Calculated properties

[HSE06+BSE] hexagonal Kr (space group P6_3/mmc), +2% uniaxial strain along [1-100], other dimensions held: lowest direct exciton binding energy = 2.052 eV, lowest bright exciton energy = 6.580 eV, RI at 589 nm (incl. excitons) = 1.443; vs measured: unstrained Kr (fcc, Fm-3m): exciton binding energy = 1.53 eV (Wannier series Rydberg, fitted for n >= 2); unstrained Kr (solid, Fm-3m): refractive index = 1.346 (at 546.1 nm, solid at the triple point)
[M11] orthorhombic barium calcium cadmium antimonide BaCaCdSb2 (space group Cmc2_1), +3% uniaxial strain along [100], other dimensions held: calculated E_g (direct) = 5.273 eV